Q: What does PBE+D3(BJ) give for trigonal ZnCd<sub>3</sub>Cl<sub>6</sub>Br<sub>2</sub> (P3m1, no. 156)?
A: The ρ<sub>calc</sub> is 4.276 g/cm3, the average distance from each atom to its closest neighbor is 2.638 Å, the a-axis lattice constant is 3.816 Å, the lattice parameter c is 23.87 Å, the mean nearest-neighbour (NN) distance of cadmium for a coordination number of 6 is 2.665 Å and the mean nearest-neighbour (NN) distance of zinc for a coordination number of 6 is 2.593 Å.